Computed values

Crystal  Space group  Case  Method  Remark  Result
TaW2  P21/m  -  PBEsol  -  ΘD (elastic) 348.7 K
Pt5Ta(110) slab  C2/m  14.1-Å-thick slab  r2SCAN  -  surface energy σ 2.30 J/m²
D022 Pd3V  I4/mmm  Fe_Pd center (site 2 of 2), 1-in-24 replacement  r2SCAN  doubtful: the cells may be in different spin or electronic states, so their differences needn't come from the stated change  mean density of states in a window of roughly ±0.4 eV centred on EF 0.760 states/eV per atom; spin polarization near EF -9.35 %; total magnetic moment per cell 2.452 μ_B; largest local spin magnetic moment μ_spin 3.321 μ_B
MgCd3S3Se  Cm  neutral Cd vacancy (next to 2 S and 2 Se), 48-atom cell  AM05  doubtful: the moment doesn't fit the electron count, so bands are partly filled on this k-mesh  theoretical widest DOS gap near the Fermi level EF 1.243 eV; theoretical HOMO-LUMO gap 0.000 eV